When triclinic Na2H4Te2O7 (space group P-1, #2) is calculated with the static χ⁽²⁾, static, by perturbation theory, the static SHG d_max (parallel polarizations) is 0.00 pm/V and the static powder d_eff is 0.00 pm/V. We ran r2SCAN, static, by perturbation theory on orthorhombic TaLi5S4Br2 (space group Amm2, #38) and found that its static SHG d_max (parallel polarizations) is 10.45 pm/V and its static powder d_eff is 6.06 pm/V. We ran the static χ⁽²⁾, static, by perturbation theory on RbNH2SO3 (space group Pbca) and found that its static SHG d_max (parallel polarizations) is 0.00 pm/V and its static powder d_eff is 0.00 pm/V. We ran r2SCAN, static, by perturbation theory on monoclinic ZnN2H4Te (space group P21, #4) and found that its static SHG d_max (parallel polarizations) is 7.08 pm/V and its static powder d_eff is 4.72 pm/V. We ran the static χ⁽²⁾, static, by perturbation theory on rhombohedral AlLaH6 (space group R-3m, #166) and found that its static SHG d_max (parallel polarizations) is 0.00 pm/V and its static powder d_eff is 0.00 pm/V. We ran r2SCAN, static, by perturbation theory on RbTl(SeO4)2 (space group P321) and found that its static SHG d_max (parallel polarizations) is 2.89 pm/V and its static powder d_eff is 2.00 pm/V. When rhombohedral Sc2(SeO3)3·3H2O (space group R3c, #161) is calculated with r2SCAN, static, by perturbation theory, the static SHG d_max (parallel polarizations) is 2.88 pm/V and the static powder d_eff is 1.25 pm/V.